[HSE06 on r2SCAN geometries] Al_i in amorphous Al2O3, EF = (E_VBM + E_CBM)/2 (remark: not checked against measurements; a learned potential made the glass): most stable charge state = 3 e
[HSE06 on r2SCAN+rVV10 geometries] tetragonal ZrO2 in P42/nmc with La at 6.25% and Y at 6.25% of the cation sites and O vacancies at 3.12% of the O sites for charge neutrality, no applied stress, one SQS realization with cell contents Zr28La2Y2O62 (remark: not checked against measurements; the polar phase is strongly distorted): shift of the highest occupied level from its position in the polar Pca2_1 phase, using anion alignment = -0.11 eV, conduction band minimum relative to that of the polar Pca21 phase (aligned at the anions) = 0.23 eV
[HSE06 ΔSCF on r2SCAN geometries] a-In–Ga–Zn–O with cation ratio In:Ga:Zn = 1:1:4, O atom (of a hydroxyl; neighbours Ga at 1.91 Å (which has 4 O), Zn at 2.06 Å (3 O), Zn at 2.46 Å (5 O); H at 0.983 Å; 0.98 Å from the defect) at interstitial H (charge -1; as a hydroxyl; nearest metals Ga at 2.4 Å, Zn at 2.5 Å, Zn at 2.6 Å, Ga at 2.8 Å and Ga at 3.0 Å) (remark: a learned potential made the glass; it may ionize in a larger cell; metals trap two of the electrons, and in HSE06 such forms are almost never as stable as charge +1; without the cell's charged background, about 0.2 eV higher per unit of positive charge): O 1s core-level shift (CLS) from the mean O binding energy in the pristine film = 1.13 eV
[r2SCAN-D4//ωB97X-D3(BJ)] gaseous Nb(O)Me2, name: dimethyloxoniobium (remark: not checked against measurements): vertical ionisation energy (VIE) = 7.52 eV, adiabatic IP = 7.29 eV, EA_v = 0.63 eV
[r2SCAN (VASP)] GaP [F-43m, No. 216], As_Ga at the (110) APB, boundary with a lateral offset from the ideal structure, 0 charge state, energy at its bulk site set to zero (remark: not checked against measurements; the reference site may not be converged): E_seg (0.9 Å from the fault midplane, coordinated by 3 P + 1 Ga) = -0.568 eV, relative energy of the site adjacent to 4 phosphorus atoms at a distance of 2.9 Å from the middle of the fault = -0.285 eV, relative energy of the site adjacent to 4 phosphorus atoms at a distance of 4.9 Å from the middle of the fault = -0.014 eV, relative energy of the site adjacent to 4 phosphorus atoms at a distance of 6.8 Å from the middle of the fault = -0.104 eV
[LDA] Ga-doped layered hexagonal Al0.67Sc0.33N (16.7% of cation sites, layers held flat), lattice-matched in plane to wurtzite (0001), biaxially strained by +3%, one SQS supercell (Al24Sc16Ga8N48) (remark: not checked against measurements): a lattice parameter = 3.347 Å, lattice constant c = 4.367 Å
[r2SCAN+rVV10] α-cristobalite SiO2(101) with 4.9 single silanols per nm², band of the O-H stretch of OH bonded to Si (2 modes per cell) at the reacting site before the step O-H* + SiH2I2 → O-SiH2I* + HI, 1.6 nm² cell (remark: such values missed their lab check in r2SCAN+rVV10): harmonic freq. (intensity-weighted avg.) = 3773 cm⁻¹, anharmonicity-corrected wavenumber (Morse model) = 3582 cm⁻¹, ω_harm (D in place of H) = 2747 cm⁻¹
[DD-RSH-CAM] wurtzite AlN, boron-on-nitrogen substitution: (-/2-) defect level above the top of the valence band = 4.24 eV, (-/2-) defect level below the bottom of the conduction band = 2.16 eV
[rev-vdW-DF2] reaction C2H6* → 2 CH3* on N-terminated ε-TaN(10-11) (remark: this method missed its lab check): Ea from the adsorbed reactant = 1.77 eV, energy of the activated complex relative to the reactant in the gas phase = 1.20 eV
[PBEsol ΔSCF on HSE06 geometries] amorphous HfO2 on amorphous SiO2, O atom (bonded to 3 Hf at 2.07 to 2.31 Å and 1 Ti at 2.67 Å; bonded to the added Ti; 1.6 Å into the amorphous HfO2 from the interface) at Ti on Hf's site (charge -4; spin moment 2 μB; at the interface) in a stack (remark: atoms' shifts narrowly missed their lab check; one small model of the interface; the mean of any spin-split line; includes a wider rearrangement of the stack; atoms move off their sites): O 1s chemical shift from the average binding energy in the bulk-like region of the amorphous HfO2 in the absence of the defect = -1.23 eV
[r2SCAN molecular dynamics] clean W(100), one impact of a neutral 8 eV He atom, θ = 0° from the surface normal, impact parameter b = 0.42 Å (W, top layer) and 1.76 Å (W, depth 1.5 Å), T_slab = 0 K, depth = 0 at the topmost host atom, negative above (remark: one trajectory, not a mean): distance from the projectile to the nearest atom at 0.7 fs = 3.50 Å, distance from the projectile to the nearest atom at 4 fs = 2.85 Å, distance from the projectile to the nearest atom at 7.3 fs = 2.21 Å, distance from the projectile to the nearest atom at 10.7 fs = 1.58 Å, distance from the projectile to the nearest atom at 13.7 fs = 1.24 Å, distance from the projectile to the nearest atom at 16.4 fs = 1.46 Å
[r2SCAN+rVV10] Nb(110) with 3.3×10¹⁴ Br/cm² on its terrace, etch step *NbBr2 + *Br → NbBr3(g) (the Nb is an adatom, and takes Br from the terrace), 1.23 nm² surface cell: ΔE_ZPE for the activation barrier = -0.02 eV
[r2SCAN] Si [Fd-3m], cleavage through a sheet of Pb on Si sites in the (111) plane, 1.95 Pb per nm² or 1 per 4 primitive cells of the plane, neutral cell, cut between atomic planes 2.36 Å apart: rigid decohesion energy at an opening of 2.2 Å = 2.850 J/m², unrelaxed W_sep at large separation = 2.988 J/m²
[transition-state theory on rev-vdW-DF2//r2SCAN+rVV10] clean Ru(0001), RuO4 adsorbed on a full inhibitor layer of iodoethane (bound by EtI → C2H4* + I* + ½ H2; 2.5 per nm²), less one molecule per cell,, 1.57 nm² supercell (remark: not checked against measurements; with estimated vibrations): Arrhenius parameter Ea of molecular desorption at 250 °C = 4.05 eV, lg(k_des/s⁻¹), molecular desorption, T = 150 °C = -30.6, lg(k_des/s⁻¹), molecular desorption, T = 250 °C = -21.3, lg(k_des/s⁻¹), molecular desorption, T = 350 °C = -15.1
[r2SCAN] 3C-SiC [F-43m], La migration by the interstitial mechanism, path: the lowest for long-range travel, charge +3 (remark: not checked against measurements): lowest principal value of the elastic dipole difference, saddle point minus orientation-averaged ground state (positive = expansive) = -17.1 eV, ΔP2 (ΔP1 ≤ ΔP2 ≤ ΔP3), principal values of the saddle-point elastic dipole minus the orientation-averaged ground-state dipole, positive = expansive = 8.1 eV, largest eigenvalue of ΔPij = Pij(saddle) − ⟨Pij(ground state)⟩ averaged over orientations (positive for lattice expansion) = 11.9 eV
[CCSD(T)//ωB97X-D3(BJ)] dissociative electron ionization of gaseous Pd(allyl) to Pd⁺, an allyl radical and 2 electrons (remark: not checked against measurements): thermochemical threshold at 0 K = 9.99 eV
[r2SCAN] near-interface V_O in a HfO2/SiO2/Si(001) heterostructure, 2.7 Å into the amorphous SiO2 from interface 2, the first interface of SiO2 with HfO2, at a site bonded to 2 Si (remark: one site in one model; one charge is only metastable; not converged with the cell's size; the same calculation in HSE06 missed its lab check): thermodynamic transition level ε(+2/0) relative to the Si valence band maximum = -0.27 eV
[LAK ΔSCF on r2SCAN geometries] am-InGaZnO4, Ga atom (neighbours O at 1.86, 1.88, 1.89, 2.09 and 2.11 Å; nearest metal Zn at 2.96 Å), pristine, quenched model 1 (remark: not checked against measurements; a learned potential made the glass): Ga 2p core-level shift (CLS) from the mean Ga binding energy in the pristine film = -0.01 eV
[r2SCAN on r2SCAN+rVV10 geometries] clean Ir(111), C atom (bonded to 3 H and Pt; C-Pt 2.05 Å) of intact adsorbed Pt(MeCp)Me3, areal coverage of 0.98 per square nanometer: net Bader charge of the carbon atom in the ground state = -0.13 e
[r2SCAN+rVV10] Ni(PF3)4 adsorbed on hydroxylated α-Al2O3(0001), with 15.3 bridging OH per nm², coverage 0.73 per nm², intact: surface preparation energy (distortion to the adsorption geometry) = 0.03 eV, distortion energy of the adsorbate, E_dist,ads = 0.03 eV, E_int between the deformed adsorbate and surface = -0.81 eV, nonlocal dispersion component of E_ads = -0.50 eV
[optB88-vdW//rev-vdW-DF2] Si-terminated MnP-type RhSi(011) with an adlayer of CN (axes b < a < c), surface cell area 1.58 nm² (remark: not checked against measurements): Ē_f per adsorbate (θ = 0.6 nm⁻², zero of energy: CH4(g), NH3(g), H2(g)) = 2.31 eV, Ē_f per adsorbate (θ = 2.5 nm⁻², zero of energy: CH4(g), NH3(g), H2(g)) = 2.40 eV, Ē_f per adsorbate (θ = 5.1 nm⁻², zero of energy: CH4(g), NH3(g), H2(g)) = 2.52 eV, Ē_f per adsorbate (θ = 10.1 nm⁻², zero of energy: CH4(g), NH3(g), H2(g)) = 2.65 eV
[PBE0-D3(BJ)//ωB97X-D3(BJ)] the gas-phase dissociative electron attachment e⁻ + Hf(vinyl)4 → Hf(vinyl)3 + C2H3⁻ (remark: not checked against measurements): thermochemical threshold at 0 K = 3.05 eV
[r2SCAN-D4//PBE0-D3(BJ)] gas-phase reaction ZnH2 + H2S → ZnH(SH) + H2 (remark: not checked against measurements): enthalpy of reaction at 298 K = -88.5 kJ mol⁻¹
[ωB97M-V//r2SCAN+rVV10 with a CCSD(T) cluster correction] H-terminated Si0.75Ge0.25(001)-(2×1) at the in-plane lattice parameter of Si (−1.0% strain), reaction Si2H6(g) + H* → SiH3* + SiH4(g) (exchange with a surface group; the molecule's Si atom gives one of its own H atoms to the leaving group, and takes the surface's) at a surface Si atom, 2.36 nm² surface cell (remark: not checked against measurements; one random arrangement of the alloy): activation energy with respect to the adsorbed reactant = 2.04 eV, ETS relative to separated reactants = 1.56 eV, Ea,rev (from adsorbed products) = 2.11 eV, energetic span δE, max(Ej − Ei) with state j after state i, desorption included = 2.04 eV